Calculations on DyAlO3 perovskite with r2SCAN meta-GGA (remark: 4f moments left out) yield a net spin moment of 0.00 μ_B/atom.